Calculated properties

amorphous phase of In-Ga-Zn-O with 1:4:1 cation stoichiometry, O atom (of a hydroxyl; neighbours Zn at 2.01 Å (which has 4 O), In at 2.16 Å (5 O); H at 0.966 Å; 0.97 Å from the defect) at interstitial H (charge -1; as a hydroxyl; nearest metals Zn at 2.7 Å, In at 2.7 Å, In at 3.1 Å, Zn at 3.2 Å and Ga at 3.3 Å)
functional: HSE06 on r2SCAN geometries
remark: such values missed their lab check; a learned potential made the glass; metals trap two of the electrons, and in HSE06 such forms are almost never as stable as charge +1
NQCC C_Q for ¹⁷O: -6.84 MHz
asymmetry parameter η of the electric field gradient tensor: 0.59

non-crystalline In-Ga oxide of metal composition In:Ga = 2:1, O atom (bonded to 2 In and 1 Ga; 2.68 Å from the defect) at an O vacancy holding two H (charge 0; as two H on metals; the missing O was bonded to 2 In and 2 Ga; nearest metals Ga at 2.0 Å, Ga at 2.0 Å, In at 2.6 Å, In at 2.6 Å and Ga at 3.5 Å)
functional: r²SCAN
remark: such values missed their lab check; a learned potential made the glass
NQCC C_Q for ¹⁷O: 5.38 MHz
asymmetry parameter η of the electric field gradient tensor: 0.36

non-crystalline Ga-Zn oxide of metal composition Ga:Zn = 2:1, O atom (bonded to 2 Ga and 1 Zn; 3.68 Å from the defect) at an O vacancy (charge +2; the missing O was bonded to 2 Ga and 1 Zn; nearest metals Zn at 1.9 Å, Ga at 1.9 Å, Ga at 3.0 Å, Zn at 3.3 Å and Ga at 3.5 Å)
functional: HSE06 on r2SCAN geometries
remark: such values missed their lab check; a learned potential made the glass
NQCC C_Q for ¹⁷O: 5.65 MHz

non-crystalline In-Zn oxide of metal composition In:Zn = 1:3, O atom (bonded to 1 In and 3 Zn at 1.95 to 2.11 Å), defect-free, quenched sample 7
functional: r2SCAN with semicore states
remark: such values missed their lab check; a learned potential made the glass
NQCC C_Q for ¹⁷O: -1.75 MHz

non-crystalline In-Ga oxide of metal composition In:Ga = 1:2, O atom (bonded to 1 In and 2 Ga; 2.81 Å from the defect) at interstitial H (charge +1; as a hydroxyl; nearest metals Ga at 2.5 Å, In at 2.9 Å, In at 2.9 Å, Ga at 3.0 Å and Ga at 3.2 Å)
functional: HSE06 on r2SCAN geometries
remark: such values missed their lab check; a learned potential made the glass; the structure isn't a minimum in HSE06
NQCC C_Q for ¹⁷O: 5.67 MHz

non-crystalline Ga-Zn oxide of metal composition Ga:Zn = 1:1, O atom (bonded to 2 Ga and 2 Zn; 3.38 Å from the defect) at an O vacancy (charge 0; the missing O was bonded to 1 Ga and 2 Zn; nearest metals Ga at 1.5 Å, Zn at 1.8 Å, Zn at 2.1 Å, Ga at 2.8 Å and Ga at 3.3 Å)
functional: HSE06 on r2SCAN geometries
remark: such values missed their lab check; a learned potential made the glass
NQCC C_Q for ¹⁷O: -4.34 MHz

amorphous In-Ga-Zn oxide (In:Ga:Zn = 3:2:1), O atom (bonded to 1 In, 1 Ga and 1 Zn; 3.50 Å from the defect) at an O vacancy (charge 0; the missing O was bonded to 1 In, 2 Ga and 1 Zn; nearest metals In at 1.6 Å, Ga at 1.6 Å, Ga at 2.7 Å, Zn at 3.1 Å and Ga at 3.2 Å)
functional: LAK on r2SCAN geometries
remark: such values missed their lab check; a learned potential made the glass; the structure isn't a minimum in HSE06; the sign means little, as η is near 1
NQCC C_Q for ¹⁷O: -4.06 MHz

amorphous Ga2O3, O atom (bonded to 3 Ga at 1.85 to 1.88 Å) (the higher in coupling of 2 such), defect-free, quenched sample 8
functional: LAK on r2SCAN geometries
remark: such values missed their lab check; a learned potential made the glass
NQCC C_Q for ¹⁷O: 5.01 MHz

non-crystalline In-Zn oxide of metal composition In:Zn = 1:2, O atom (bonded to 1 In and 3 Zn; 3.23 Å from the defect) at an O vacancy (charge 0; the missing O was bonded to 1 In and 3 Zn; nearest metals Zn at 1.5 Å, Zn at 1.7 Å, Zn at 1.8 Å, In at 2.8 Å and In at 2.9 Å)
functional: r²SCAN
remark: such values missed their lab check; a learned potential made the glass
NQCC C_Q for ¹⁷O: 2.61 MHz
asymmetry parameter η of the electric field gradient tensor: 0.57

amorphous phase of In-Ga-Zn-O with 1:3:6 cation stoichiometry, O atom (bonded to 1 In, 2 Ga and 1 Zn; 3.71 Å from the defect) at two interstitial H from a split H2 (charge 0; as one H on metal and a hydroxyl; the metals nearest to either H are Zn at 1.7 Å, Zn at 1.8 Å, Ga at 2.3 Å, Zn at 2.5 Å and In at 2.7 Å)
functional: LAK on r2SCAN geometries
remark: such values missed their lab check; a learned potential made the glass
NQCC C_Q for ¹⁷O: -2.20 MHz

amorphous In-Zn oxide (In:Zn = 2:1), O atom (bonded to 4 In; 3.15 Å from the defect) at an O vacancy holding two H (charge +2; as one H on metal and a hydroxyl; the missing O was bonded to 1 In and 2 Zn; nearest metals Zn at 1.7 Å, In at 2.1 Å, Zn at 2.5 Å, In at 3.4 Å and In at 3.5 Å)
functional: r²SCAN
remark: such values missed their lab check; a learned potential made the glass
NQCC C_Q for ¹⁷O: -2.54 MHz
asymmetry parameter η of the electric field gradient tensor: 0.68

non-crystalline Ga-Zn oxide of metal composition Ga:Zn = 1:2, O atom (bonded to 3 Ga; 2.64 Å from the defect) at an O vacancy holding one H (charge +1; as H on metal; the missing O was bonded to 1 Ga and 2 Zn; nearest metals Ga at 1.7 Å, Zn at 1.9 Å, Zn at 3.3 Å, Zn at 3.3 Å and Ga at 3.3 Å)
functional: HSE06 on r2SCAN geometries
remark: such values missed their lab check; a learned potential made the glass
NQCC C_Q for ¹⁷O: 6.14 MHz

non-crystalline In-Ga oxide of metal composition In:Ga = 3:1, O atom (bonded to 4 In at 2.10 to 2.23 Å), defect-free, quenched sample 8
functional: LAK on r2SCAN geometries
remark: such values missed their lab check; a learned potential made the glass
NQCC C_Q for ¹⁷O: -2.50 MHz

amorphous phase of In-Ga-Zn-O with 2:3:1 cation stoichiometry, O atom (bonded to 2 In and 1 Ga; 3.84 Å from the defect) at interstitial H (charge -1; as H on metal; nearest metals In at 1.7 Å, In at 3.0 Å, Ga at 3.1 Å, Ga at 3.3 Å and Ga at 3.6 Å)
functional: LAK on r2SCAN geometries
remark: such values missed their lab check; a learned potential made the glass; usually not the lowest form at this charge
NQCC C_Q for ¹⁷O: 4.52 MHz

non-crystalline Ga-Zn oxide of metal composition Ga:Zn = 5:1, O atom (bonded to 2 Ga; to 3 Ga without the defect; 2.42 Å from the defect) at an O vacancy (charge +2; the missing O was bonded to 3 Ga; nearest metals Ga at 1.9 Å, Ga at 2.8 Å, Ga at 2.9 Å, Ga at 3.1 Å and Ga at 3.6 Å)
functional: HSE06 on r2SCAN geometries
remark: such values missed their lab check; a learned potential made the glass; includes a lasting rearrangement of the glass
NQCC C_Q for ¹⁷O: 5.84 MHz

amorphous phase of In-Ga-Zn-O with 10:1:1 cation stoichiometry, O atom (bonded to 4 In; 3.34 Å from the defect) at an O vacancy holding one H (charge +1; as H on metal; the missing O was bonded to 3 In and 1 Ga; nearest metals Ga at 1.9 Å, In at 2.3 Å, In at 2.5 Å, In at 2.8 Å and In at 3.5 Å)
functional: r²SCAN
remark: such values missed their lab check; a learned potential made the glass
NQCC C_Q for ¹⁷O: 3.60 MHz
asymmetry parameter η of the electric field gradient tensor: 0.44